DFT results

formula & symmetry & system & method & remark & result \\
\hline
monoclinic niobium titanium oxide NbTi₃O₈ & P2/m & - & PBEsol & doubtful & average DOS within approximately ±0.4 eV of the Fermi level 0.324 states/eV per atom \\
orthorhombic tantalum tungsten rhenium selenide TaW₂ReSe₈ & Pmm2 & +1.6% uniaxial strain along [001] & PBE+D3(BJ) & - & average DOS within approximately ±0.4 eV of the Fermi level 0.383 states/eV per atom; max. atomic spin moment ms 0.001 μB; strain energy 2.388 meV per atom; stress along the uniaxial loading direction (positive for tension) 2.365 GPa \\
monoclinic Re₄Se₅S₃ & Cm & - & LDA & - & average DOS within approximately ±0.4 eV of the Fermi level 0.514 states/eV per atom \\
monoclinic Ge₅SnSiC₅ & Pm & +1% uniaxial strain along [010], other dimensions held & PBEsol & - & average DOS within approximately ±0.4 eV of the Fermi level 0.137 states/eV per atom; strain energy 1.061 meV per atom; stress along the uniaxial loading direction (positive for tension) 2.585 GPa \\